{"formula": "(1 1 0) Heusler LiAg2In surface", "sg": "Fm-3m, no. 225", "case": "d_slab = 4.7 Å", "xc": "PET-OMat-S (machine-learned potential)", "E_surf [J/m²]": 0.62}
{"formula": "Mg3SSe2", "sg": "P-3m1", "case": "(10-10) surface, 13.1 Å film", "xc": "r²SCAN", "valence band maximum below the vacuum level [eV]": 4.62}